DFT results

crystal; space group; system; theory; result
InGaAl₂N₄; I4̄2m, no. 121; +2.25% shear, axes [100] and [001]; HSE06@PBE; theoretical lowest direct band-gap energy E_dir 2.911 eV
MnFeNi₆; P4/mmm, no. 123; -1.2% isotropic strain within the (001) plane; MEAM (force field); "E_strained − E_unstrained 2.289 meV/atom; avg. in-plane stress (+ = tension) -2.752 GPa"
Na₃LiS₄; P3̄m1, no. 164; -1.2% isotropic strain within the (0001) plane; LDA; hole conductivity effective mass (directional harmonic mean) 1.243 mₑ
rock-salt CsBr; Fm-3m; -; MACE-MPA-0 (machine-learned potential); V/N 49.4 Å^3/atom
In4GeTe7; P-3m1; -; LDA; formation energy from the elements -0.24 eV per atom
HfMoPt₈; P1̄, no. 2; -2.4% [001] uniaxial strain; PBEsol; "near-Fermi-level density of states (DOS, window half-width ≈ 0.2 eV) 1.010 states/eV per atom; E_strained − E_unstrained 8.646 meV/atom; uniaxial stress (+ tensile, − compressive) -7.673 GPa"
Li₂PbNAs; P4/mmm, no. 123; -1% isotropic strain within the (001) plane; optB88-vdW; V/N 16.8 Å^3/atom
YSc2N3; Immm; -; HSEsol; theoretical band gap 0.83 eV